First-principles data

## Nb3TiC2N2 (P-6m2)
WC results
remark: doubtful: it includes the strain energy of another functional's geometry
formation energy: -1.18 eV per atom

## NiSi, (100) slab, about 8 Å thick, with Al for the outermost Si
PBE results
mean distance to the nearest neighbour: 2.303 Å
height between the outermost atoms: 7.014 Å
distance from a replaced site to the nearest atom of the rest of the film: 2.363 Å

## Pd (I4/mmm), under +1% of biaxial strain in the (001) plane
r2SCAN results
remark: doubtful
density of states within about 0.4 eV of the Fermi level: 1.550 states/eV per atom

## (11-20) AlInPAs surface (R3m), 4.1 Å film
HSE06 results
ionization energy: 5.97 eV

## ordered Ge1.5Si1.5N4 (P-6), neutral nitrogen self-interstitial (N_{i}), 28-atom cell
HSE06 results
calculated gap between filled and empty levels: 2.452 eV
net spin moment of the cell: 1 μB
largest spin moment on one atom: 0.365 μB

## AgYMg (P31m)
r2SCAN results
density of states within about 0.4 eV of the Fermi level: 0.798 states/eV per atom

## Li4GeS2O2 (Cmcm)
LDA results
electron effective mass: 0.70 electron masses

## Cu3Pt2Ir (P3m1), gallium on the platinum site (Ga_{Pt}) (next to 6 Cu and 6 Pt), 12.5% Ga
r2SCAN results
remark: doubtful
net spin moment of the cell: 3.114 μB

## BaMn2As2 (I4/mmm), (101) surface, 7.5 Å film
AM05 results
remark: not the ground state
density of states within about 0.2 eV of the Fermi level: 0.712 states/eV per atom
spin polarisation near the Fermi level: 6.73 %
largest spin moment on one atom: 3.230 μB

## (010) NbTiO4 surface (Pnc2), 4.7 Å film
PBE results
density of states within about 0.2 eV of the Fermi level: 0.540 states/eV per atom
largest spin moment on one atom: 0.000 μB

## (11-20) ordered Cd0.5Zn0.5O surface (P3m1), 6.9 Å film
WC results
ionization energy: 5.87 eV

## ScAlN2 (P4/mmm)
HSEsol results
calculated smallest direct gap: 1.780 eV

## layered perovskite TiSr2O4
PBEsol results
calculated smallest direct gap: 2.142 eV

## CaF2-type CoSi2, platinum on the cobalt site (Pt_{Co}), 1 in 8
PBEsol results
substitution energy: 0.18 eV

## AgCuBr2 (P-4m2)
PBEsol results
lattice constant a: 4.047 Å
lattice constant c: 6.115 Å

## SnTiS3Se (P3m1), bromine on the selenium site (Br_{Se}), 1 in 4
LDA results
remark: doubtful
net spin moment of the cell: 0.001 μB
largest spin moment on one atom: 0.000 μB

## CeLaO2Te (I4mm)
MACE-MPA-0 (machine-learned potential) results
bulk modulus: 64 GPa

## 4H-PbI2, free-standing 2D crystal, 1 layer
LDA results
ionization energy: 6.58 eV

## ordered Ga0.5Al0.5As, (11-20) slab, about 10 Å thick ({110} on the underlying cubic axes)
PBE0@PBE results
calculated smallest direct gap: 2.358 eV

## YScO3 (R32), F substituting for O (site 1 of 2), 1 in 18
SevenNet-l3i5 (machine-learned potential) results
substitution energy: 0.56 eV

## (110) B2 AlNi surface, 12.3 Å film
PBE results
mean distance to the nearest neighbour: 2.472 Å
distance between the film's outermost nuclei: 10.39 Å
shortest distance between two atoms: 2.416 Å

## BiSb3Te6 (P1), neutral Te vacancy (site 2 of 6), 30-atom cell, from the pure elements
PET-OMAD-S+D3(BJ) (machine-learned potential) results
formation energy: 1.59 eV

## SnSi5C6 (P3m1), P substituting for C (site 2 of 6), 1 in 24
PBE results
calculated widest gap near the Fermi level: 0.256 eV
calculated gap between filled and empty levels: 0.000 eV

## W, (001) slab, about 14 Å thick
r2SCAN results
work function: 4.09 eV